formula, space group, system, method, remark, work function Φ [eV]
(010)-oriented Mo6Nb3W surface, "P21/m, No. 11", 6.7 Å slab, HSE06, -, 4.7
(110)-oriented HfIr2Zn surface, "Fm-3m, No. 225", 4.4 Å slab, PBEsol, -, 4.4
Ti5VGa6, Immm, "(001) surface, 5.8 Å film", HSE06, -, 4.2
CsF2, -, "(001)-oriented film, roughly 11 Å in thickness, outermost F sites occupied by Br", r2SCAN, -, 5.9
(010)-oriented CoMoNi2Si5 surface, "Imm2, No. 44", 5.7 Å slab, optPBE-vdW, -, 4.8
(11-20)-oriented Co2FeNi surface, "R3m, No. 160", 6.2 Å slab, BLYP, -, 3.6
(11-20)-oriented In2IrMg4Pt surface, "P-6m2, No. 187", 11.5 Å slab, PBEsol, -, 4.3
Al3IrLa, -, "(100)-oriented film, roughly 9 Å in thickness, outermost Al sites occupied by In", rMS-RPBEl, -, 3.8
(110)-oriented AlCu2Pd surface, "F-43m, No. 216", 4.2 Å slab, r2SCAN, -, 4.8
HfMn3Ta2, -, "(110)-oriented film, roughly 9 Å in thickness, outermost Mn sites occupied by Re", EV93, -, 4.3
(0001)-oriented Fe3Pt surface, "P63/mmc, No. 194", 10.6 Å slab, PBEsol, -, 5.0
(11-20)-oriented GaSrZn surface, "P63/mmc, No. 194", 4.5 Å slab, HSE06, doubtful, 3.1
(11-20)-oriented BiSSc2 surface, "R-3m, No. 166", 5.7 Å slab, r2SCAN, -, 3.9
(110)-oriented Ru5ScZr4 surface, "P4/mmm, No. 123", 9.1 Å slab, PBEsol, -, 4.3
(010)-oriented Al4NbNi2Ru3 surface, "Amm2, No. 38", 6.3 Å slab, r2SCAN-L, -, 4.7
(001)-oriented Bi4Pt2Rh surface, "C2/m, No. 12", 12.1 Å slab, PBEsol, -, 4.3
NiCu3, Pmmn, "(001) surface, 4.3 Å film", r2SCAN, -, 4.8
(100)-oriented GaGePt2Sr surface, "P4/nmm, No. 129", 6.5 Å slab, r2SCAN, -, 3.7
MgPtSn, P-62m, "(10-10) surface, 4.3 Å film", MS-PBEl, doubtful, 4.1
Ba2CuO4, I4/mmm, "(001) surface, 6.4 Å film", PBEsol, -, 3.3
Au8Pd2Y, -, "(100)-oriented film, ~7 Å thick, indexed on the ordered crystal's axes, outermost Au replaced by Li", HSE06, -, 3.9
(100)-oriented Au4Cu3InSn4 surface, "C2/m, No. 12", 6.6 Å slab, r2SCAN+SOC, "doubtful: the k-mesh, or the interpolation on it, may be too coarse", 4.4
(11-20)-oriented Hg2U surface, "P6/mmm, No. 191", 12.7 Å slab, HSE06, -, 4.2
(110)-oriented GePd2Si surface, "P4mm, No. 99", 19.3 Å slab, HSE06, -, 4.7